1. stannite Cu₂HgGeS₄, Te dopant on a Ge site (Te_Ge), 1 in every 4 substituted: r2SCAN+D3(BJ)-ATM substitution energy 2.60 eV
2. tetragonal LaVO4 (I41/amd), Cd substituting for V, 1 in 6: r²SCAN (remark: doubtful) substitution energy 12.71 eV
3. ZrTiPd₂Cu₂Al₂ (P-4m2), W dopant on a Ti site (W_Ti), 1 in every 4 substituted: PET-MAD-S 1.6 (machine-learned potential) substitution energy 2.59 eV
4. In₂S₂Te (I4₁md), P dopant on a S site (P_S), 1 in every 12 substituted: PBEsol substitution energy 2.07 eV